| crystal | space group | system | theory | remark | computed direct gap Eg,dir [eV] |
|---|---|---|---|---|---|
| (010)-oriented monoclinic LaCoC2 surface | Cc | 13.5 Å thick film | PBEsol | doubtful: the gap is so narrow that the bands may be crossed or inverted | 0.182 |